YIrB4 (space group No. 139) / DFT (r2SCAN) / Vzz at the Ir nucleus 14.2 ×10²¹ V/m² / EFG asymmetry parameter η at the Ir site 0.11 / modulus of the iridium nuclear quadrupole coupling e²Qq/h 280 MHz / highest NQR transition frequency for Ir 140 MHz
CrNi4Pt7 (space group No. 2) / DFT (r2SCAN) / Vzz at the Cr nucleus -0.67 ×10²¹ V/m²
C6H7AuN4 (space group P-1) / r2SCAN+rVV10 / Vzz at the Au nucleus -93.8 ×10²¹ V/m² / EFG asymmetry parameter η at the Au site 0.02 / modulus of the gold nuclear quadrupole coupling e²Qq/h 1240 MHz / highest NQR transition frequency for Au 620 MHz
LaMgPt2 (space group R-3m) / DFT (r2SCAN) / Vzz at the Pt nucleus 12.9 ×10²¹ V/m² / EFG asymmetry parameter η at the Pt site 0.00
NiIrSi2 (space group No. 25) / DFT (r2SCAN) / Vzz at the Ir nucleus -13.5 ×10²¹ V/m² / EFG asymmetry parameter η at the Ir site 0.81
VNiIrGa (space group No. 119) / DFT (r2SCAN) / Vzz at the Ir nucleus -3.34 ×10²¹ V/m² / EFG asymmetry parameter η at the Ir site 0.00 / modulus of the iridium nuclear quadrupole coupling e²Qq/h 65.8 MHz / highest NQR transition frequency for Ir 32.9 MHz
NaTlOsBr6 (space group No. 163) / r2SCAN+rVV10 / Vzz at the Os nucleus -37.0 ×10²¹ V/m² / EFG asymmetry parameter η at the Os site 0.00 / modulus of the osmium nuclear quadrupole coupling e²Qq/h 769 MHz / highest NQR transition frequency for Os 385 MHz / EFG asymmetry parameter η at the Br site 0.32
GdIrSi3 (space group No. 107) / DFT (r2SCAN) / Vzz at the Ir nucleus -10.3 ×10²¹ V/m² / EFG asymmetry parameter η at the Ir site 0.00
Ba6Ag2Ga (space group No. 69) / r2SCAN+rVV10 / Vzz at the Ag nucleus 0.45 ×10²¹ V/m² / EFG asymmetry parameter η at the Ag site 0.95 / Vzz at the Ga nucleus -0.83 ×10²¹ V/m² / EFG asymmetry parameter η at the Ga site 0.61 / modulus of the gallium nuclear quadrupole coupling e²Qq/h 3.44 MHz / highest NQR transition frequency for Ga 1.82 MHz
NbPt2Zn (space group No. 123) / DFT (r2SCAN) / Vzz at the Pt nucleus 3.45 ×10²¹ V/m² / EFG asymmetry parameter η at the Pt site 0.00
La5IrIn2 (space group No. 55) / DFT (r2SCAN) / Vzz at the Ir nucleus 42.6 ×10²¹ V/m² / EFG asymmetry parameter η at the Ir site 0.24 / modulus of the iridium nuclear quadrupole coupling e²Qq/h 841 MHz / highest NQR transition frequency for Ir 424 MHz
Sc3Au4Si4 (space group Immm) / DFT (r2SCAN) / Vzz at the Au nucleus -9.88 ×10²¹ V/m² / EFG asymmetry parameter η at the Au site 0.31 / modulus of the gold nuclear quadrupole coupling e²Qq/h 131 MHz / highest NQR transition frequency for Au 66.4 MHz